DFT results

Calculations on Sb_As in rhombohedral BaSr8As6 (R-3) (dopant: Sb, 8.33%) with DFT (PBEsol) yield a lattice constant a of 9.111 Å, a lattice constant c of 20.43 Å, a mean distance from the doped site to its 8 nearest neighbours of 3.367 Å and a change in volume per atom of 1.675 %. With HSE06 hybrid DFT, we obtain for the (110) surface of Hf3Cu (P4/mmm) (4.4 Å film) a calculated band gap of 0.00 eV. Calculations on the monoclinic InBiS2(010) surface (C2/m) (7.4 Å thick film) with DFT-LDA (remark: doubtful: it includes the strain energy of another functional's geometry) yield a surface energy of 0.45 J/m2. With r2SCAN meta-GGA, we obtain for the monoclinic IrBiP(001) surface (P21/c) (5.9 Å thick film) a work function of 4.59 eV. With r2SCAN meta-GGA, we obtain for B6P5Sb (Cm) a lattice constant a of 17.12 Å, a lattice constant b of 3.290 Å and a lattice constant c of 5.716 Å. With HSE06 hybrid DFT, we obtain for v_La^0 (next to 3 Pd) in tetragonal La8PtPd5 (I-4) (28-atom simulation cell, with respect to the elemental phases) (remark: doubtful: it includes the strain energy of another functional's geometry) a formation energy of 1.67 eV. Calculations on v_Zn^0 (4-fold site) in orthorhombic Zn2TiO4 (Imma) (28-atom supercell) with HSE06 hybrid DFT (remark: doubtful: the moment doesn't fit the electron count, so bands are partly filled on this k-mesh) yield a calculated widest gap near the Fermi level of 2.666 eV, a calculated gap between filled and empty levels of 0.000 eV, a net spin moment of the cell of 1 μB and a largest spin moment on one atom of 0.331 μB. In the lab, undoped Zn2TiO4 (cubic inverse spinel, Fd-3m) shows an optical gap of 3.56 eV (direct Tauc plot, phase assigned within multiphase powder, diffuse reflectance Tauc plot). With HSE06 hybrid DFT, we obtain for a 2D form of CaOCl an electron affinity of 3.16 eV. With HSE06 hybrid DFT, we obtain for the tetragonal MgGa2Al2(100) surface (I4/mmm) (6.2 Å thick film) a calculated band gap of 0.00 eV. With PBEsol+SOC, we obtain for N_O in trigonal CaZrTeO6 (P312) (site fraction 1/18) a net spin moment of the cell of 1 μB, a largest spin moment on one atom of 0.549 μB and a largest orbital moment on one atom, in size of 0.001 μB. Calculations on orthorhombic Ag2SnS2Te (Cmc21) with SevenNet-0 (machine-learned potential) yield a shear modulus (Hill average) of 8.72 GPa, a Young's modulus (Hill average) of 24.57 GPa, a Poisson's ratio (Hill average) of 0.409, a longitudinal speed of sound in a polycrystal of 3.308 km/s, a transverse speed of sound in a polycrystal of 1.298 km/s and an elastic Debye temperature of 144.0 K. With DFT (PBEsol), we obtain for the (001) surface of FeCo6Ni5 (Immm) (10.3 Å film) a surface energy of 2.79 J/m2.